r2SCAN+rVV10 run on Ag1 I3 Rb2 (Pnma) finished: mean net atomic charge of Rb from Bader analysis = 0.83 e, mean net atomic charge of Ag from Bader analysis = 0.30 e, mean net atomic charge of I from Bader analysis = -0.65 e
r2SCAN+U run on Mg1 O6 V2 Zr1 (P1) finished: bulk modulus B = 187 GPa
r2SCAN+rVV10 run on Pa1 Pu1 Se4 Tl2 (P2/m) finished: mean atomic volume = 30 A^3/atom
r2SCAN run on CsGa2P5O16 (Pc) finished: electron effective mass along the b axis = 0.48 m0, electron effective mass at 6° from the a axis = 0.53 m0, electron mass 6° off the ab-plane normal = 0.57 m0
r2SCAN run on Mg14NiGa (Amm2) finished: number of 3d electrons per nickel atom in filled states = 9.1, centroid of the occupied Ni 3d PDOS (E_F = 0) = -1.32 eV, number of 4s electrons per gallium atom in filled states = 1.7, centroid of the occupied Ga 4s PDOS (E_F = 0) = -6.26 eV, number of 4p electrons per gallium atom in filled states = 3.6, centroid of the occupied Ga 4p PDOS (E_F = 0) = -2.71 eV
r2SCAN+U run on Cr1 K1 O2 (P6_3/mmc) finished: magnetic moment = 0.0 Bohr magnetons per atom
r2SCAN run on Ca1 Cu2 S2 (P-3m1) finished: number of 3d electrons per copper atom in filled states = 9.8, Cu 3d-band center vs. VBM (occupied states) = -2.13 eV, number of 3p electrons per sulfur atom in filled states = 5.2, S 3p-band center vs. VBM (occupied states) = -4.25 eV
r2SCAN+rVV10 run on C20H44Li2N4 (P-1) finished: m_e* = 2.80 m0
r2SCAN+U run on Ag3 F8 Pu1 (C2/m) finished: ⟨V_Bader⟩(Ag) = 17.3 Å^3, ⟨V_Bader⟩(Pu) = 15.3 Å^3, ⟨V_Bader⟩(F) = 13.1 Å^3
r2SCAN run on Nb5Ir (Cmmm) finished: NN Nb–Ir separation = 2.79 angstrom, distance between nearest niobium atoms = 2.80 angstrom
r2SCAN run on Na8VP4 (Fd-3m) finished: E_f = -0.5 eV per atom
r2SCAN run on CsTi2OSe2 (P4/mmm) finished: NN Ti–O separation = 2.05 angstrom, NN Ti–Se separation = 2.69 angstrom, NN Cs–Se separation = 3.68 angstrom